DFT results

[rev-vdW-DF2] CH3CC* on Al/Cu-terminated θ-CuAl2(101): shortest C-Al distance (adsorbate C, surface Al) = 2.02 Å, r_max(C–C), adsorbate-internal bonds = 1.51 Å, d(C–H) in the adsorbate = 1.10 Å